Crystal & System & Functional & Remark & Result \\
\hline
α-cristobalite SiO$_2$(101) surface with 2.4 OSi(CH3)3 and 2.4 OH groups per nm² & C atom (in C3H6O2; bonded to 2 O and C, and to C of the surface) of reacted EtCOOH (turned into C4H9O2 (with CH3 from the slab, on Si)), at a coverage of 0.61/nm² & r2SCAN ΔSCF on r2SCAN+rVV10 geometries & not checked against measurements; one of several forms of this termination; other products may be lower & core-level C 1s binding-energy shift (relative to C bonded to 2 O and C in gaseous EtCOOH) -2.37 eV; initial-state part of the C 1s shift (relative to C bonded to 2 O and C in gaseous EtCOOH) -0.87 eV; final-state (screening) part of the C 1s shift (relative to C bonded to 2 O and C in gaseous EtCOOH) -1.50 eV \\
bare, unpassivated amorphous InGaZnO$_4$ & F atom (in CF; bonded to C) of reacted CF2 (split into CF (on Ga and O) and F (on Ga and Zn)), at a coverage of 0.86/nm² & r2SCAN on r2SCAN+rVV10 geometries & one small patch, and a learned potential made the glass; other products may be lower & ground-state QTAIM charge of F -0.65 e \\